Simulation summary

We ran r2SCAN with HSE06 band edges on the B interstitial in baddeleyite-type hafnium(IV) oxide (remark: a lower state may be missing; the host's gap may be too narrow) and found that its transition level above valence band (+3/+1) is 3.71 eV, its transition level below conduction band (+3/+1) is 1.97 eV, its transition level above valence band (+1/-1) is 4.71 eV and its transition level below conduction band (+1/-1) is 0.97 eV. We ran r2SCAN+rVV10 with HSE06 band edges on the Al interstitial in tungstenite (tungsten(IV) sulfide) [P6₃/mmc] (remark: a lower state may be missing) and found that its transition level above valence band (+2/+1) is 0.41 eV and its transition level below conduction band (+2/+1) is 1.17 eV. When C on O's site next to N on O's site in monoclinic ZrO2 [P21/c] (in its lowest form at each charge) is calculated with DD-r2SCAN (remark: its two charges lie on unlike sites or axes; not checked against measurements), the transition level above valence band (+2/+1) is 3.65 eV, the pressure coefficient of the transition level's height above the valence band (+2/+1) is 6 meV/GPa and the pressure coefficient of the transition level's depth below the conduction band (+2/+1) is -4 meV/GPa. When Ta on Si's site in alpha-Si3N4 [P31c] (on the 6c site with 4 N neighbours at a mean 1.74 Å) is calculated with DFT-HSE06 (remark: spin-orbit coupling matters here, and is left out; less sure for a partly filled d or f shell; the host's gap may be too narrow; this method missed its lab check), the transition level above valence band (+1/0) is 3.45 eV, the transition level below conduction band (+1/0) is 2.69 eV, the transition level above valence band (0/-1) is 4.46 eV, the transition level below conduction band (0/-1) is 1.67 eV, the transition level above valence band (-1/-3) is 5.31 eV and the transition level below conduction band (-1/-3) is 0.82 eV. When a Co dopant on a Si site in zinc-blende carborundum is calculated with DFT-HSE06 (remark: less sure for a partly filled d or f shell; a charge may not be stable; this method missed its lab check), the transition level above valence band (-1/-2) is 1.94 eV and the transition level below conduction band (-1/-2) is 0.29 eV. We ran r2SCAN with HSE06 band edges on interstitial vanadium (V, which isn't a vacancy) in diamond cubic Si [Fd-3m] (remark: a lower state may be missing; less sure for a partly filled d or f shell) and found that its transition level above valence band (+2/+1) is 0.43 eV, its transition level below conduction band (+2/+1) is 0.71 eV, its transition level above valence band (+1/0) is 0.86 eV and its transition level below conduction band (+1/0) is 0.28 eV. We ran DD-r2SCAN on a N self-interstitial in gallium mononitride (most stable geometry for each charge state) (remark: not checked against measurements) and found that its transition level above valence band (+1/0) is 2.25 eV, its pressure coefficient of the transition level's height above the valence band (+1/0) is -5 meV/GPa and its pressure coefficient of the transition level's depth below the conduction band (+1/0) is 43 meV/GPa. When interstitial Ta in 3R-MoS2 [R3m] is calculated with r2SCAN+rVV10 with HSE06 band edges (remark: a lower state may be missing; spin-orbit coupling matters here, and is left out; less sure for a partly filled d or f shell; an unsure finite-size correction; a charge may not be stable), the transition level above valence band (+3/+2) is 0.41 eV and the transition level below conduction band (+3/+2) is 1.02 eV.